First-principles data

a fit to the RPA's screening (on r2SCAN's bands) predicts that beta-NaGaO$_{2}$ has an inverse range of the screening of 1.31 Å⁻¹. a fit to the RPA's screening (on r2SCAN's bands) gives CuPt-type InGaP$_{2}$ an inverse range of the screening of 1.22 Å⁻¹. a fit to the RPA's screening (on r2SCAN's bands) predicts that KAsTeO$_{6}$ [P312, #149] has an inverse range of the screening of 1.37 Å⁻¹. a fit to the RPA's screening (on r2SCAN's bands) gives Ga3AlP4 [I-42m] an inverse range of the screening of 1.24 Å⁻¹.